First-principles data

crystal, case, functional, remark, ⁶⁷Zn NQCC (C_Q) [MHz]
low-density a-InGaZnO₄ (ρ = 5.53 g/cm³), "Zn atom (bonded to 4 O; 3.44 Å from the defect) at an O vacancy (charge +2; the missing O was bonded to 1 In, 1 Ga and 1 Zn; nearest metals Zn at 2.4 Å, In at 2.5 Å, Ga at 2.7 Å, Zn at 3.0 Å and In at 3.2 Å)", LAK on r2SCAN geometries, such values missed their lab check; a learned potential made the glass, 8.6